hydroxylated α-Al2O3(0001) slab carrying 15.3 bridging OH groups per square nanometer of surface, F atom (in a molecule with no bond to the surface; bonded to C; one of 6 alike) of intact adsorbed hexafluoroacetylacetone (enol), surface coverage 0.73 nm⁻²; PBEsol ΔSCF on r2SCAN+rVV10 geometries (remark: not checked against measurements; at best metastable, as a reacted form is lower; less sure, as electrons probably drifted into a level that the hole pulls down); core-level F 1s binding-energy shift (relative to F bonded to C in gaseous Hhfac, a mean over 6 such atoms): -1.06 eV
bare monoclinic HfO2(-111), F atom (bonded to Xe, and to Hf of the surface) of intact adsorbed XeF2, coverage 0.76 per nm²; PBEsol ΔSCF on r2SCAN+rVV10 geometries (remark: not checked against measurements; at best metastable, as a reacted form is lower; less sure, as electrons probably drifted into a level that the hole pulls down); core-level F 1s binding-energy shift (relative to F bonded to Xe in gaseous XeF2): -0.55 eV
clean wurtzite ZnO(10-10), F atom (bonded to Mo; F-Mo 1.83 Å; one of 2 alike) of intact adsorbed MoF6, surface coverage 0.75 nm⁻²; HSE06 ΔSCF on r2SCAN+rVV10 geometries (remark: not checked against measurements; at best metastable, as a reacted form is lower; a bond of the surface opens; less sure, as electrons probably drifted into a level that the hole pulls down); core-level F 1s binding-energy shift (relative to F bonded to Mo in gaseous MoF6): -2.84 eV
amorphous SiO2 after drying, with 1.4 free OH/nm² and exposed, strained Si centers, F atom (in C4F6; bonded to C; F-C 1.36 Å; one of 4 alike) of reacted hexafluorobutadiene (inserted into a surface Si-O bond), surface coverage 0.69 nm⁻²; HSE06 ΔSCF on r2SCAN+rVV10 geometries (remark: not checked against measurements; one small patch, and a learned potential made the glass; the surface is metastable, as it has a lower form; other products may be lower); core-level F 1s binding-energy shift (relative to F bonded to C in gaseous C4F6, a weighted mean over 6 such atoms): -1.11 eV
clean β-Ga2O3(010) surface, F atom (bonded to Mo, and to Ga of the surface; one of 3 alike) of intact adsorbed MoF6, surface coverage 0.73 nm⁻²; r2SCAN ΔSCF on r2SCAN+rVV10 geometries (remark: not checked against measurements; the surface is metastable, as it has a lower form; partly dissociated, with a bond stretched by over 18%; at best metastable, as a reacted form is lower; a bond of the surface opens); core-level F 1s binding-energy shift (relative to F bonded to Mo in gaseous MoF6): -2.11 eV; initial-state part of the F 1s shift (relative to F bonded to Mo in gaseous MoF6): -1.25 eV; final-state (screening) part of the F 1s shift (relative to F bonded to Mo in gaseous MoF6): -0.86 eV
hafnon (hafnium silicate), fluorine–vacancy defect pair (F(O)–V(O)), charge +3, atom: F with 2 Hf at 2.09 to 2.20 Å and 2 O at 2.40 to 2.53 Å, part of the defect; r2SCAN ΔSCF (remark: such values missed their lab check, which had only other elements); core-level F 1s binding-energy shift (relative to F on O's site at charge +1): -2.63 eV; initial-state part of the F 1s shift (relative to F on O's site at charge +1): -2.26 eV; final-state (screening) part of the F 1s shift (relative to F on O's site at charge +1): -0.37 eV
clean (10-10)-oriented GaN surface, F atom (bonded to Ga of the surface; F-surface Ga 1.75 Å) of reacted SF6 (split into F3S (on N), F (on N) and 2 × F (on Ga)), surface coverage 1.01 nm⁻²; HSE06 ΔSCF on r2SCAN+rVV10 geometries (remark: not checked against measurements; other products may be lower); core-level F 1s binding-energy shift (relative to F bonded to S in gaseous SF6): -6.53 eV
AlN(10-10) with 1 ML of OH on Al and 1 ML of H on N (1 ML = one per top-layer atom of that element), F atom (bonded to W, and to Al of the surface; accepting an H bond from N) of intact adsorbed WF6, surface coverage 1.08 nm⁻²; HSE06 ΔSCF on r2SCAN+rVV10 geometries (remark: not checked against measurements; the surface is metastable, as it has a lower form; partly dissociated, with a bond stretched by over 18%; at best metastable, as a reacted form is lower; a bond of the surface opens); core-level F 1s binding-energy shift (relative to F bonded to W in gaseous WF6): -2.57 eV
bare Si0.5Ge0.5(100) slab with surface dimers buckled in a p(2 × 2) pattern, F atom (in F3S; bonded to S; F-S 1.75 Å; one of 2 alike) of reacted SF6 (split into F3S (on Ge), F (on Ge) and 2 × F (on Si)), surface coverage 0.82 nm⁻²; PBEsol ΔSCF on r2SCAN+rVV10 geometries (remark: not checked against measurements; one random arrangement of the alloy; other products may be lower); core-level F 1s binding-energy shift (relative to F bonded to S in gaseous SF6): -5.78 eV